DFT results

crystal  space group  case  theory  result
rhombohedral Ca3GaIr2  R-3c  neutral Ir-site vacancy (V(Ir)), 24-atom supercell  r2SCAN+SOC  density of states N(E) averaged over approximately EF ± 0.4 eV 0.520 states/eV per atom
Ga8PAs7  Fmm2  neutral Ga-on-As antisite (site 2 of 3), 32-atom cell  LDA  calculated HOMO-LUMO energy gap ΔEHL 0.000 eV
hexagonal AlInSc(11-20) slab  P-6m2  film 9.3 angstroms in thickness  PET-OMat-S (machine-learned potential)  surface energy γ 0.81 J/m²
K2TaNbO6  Fm-3m  -  r2SCAN  bulk modulus B 202 GPa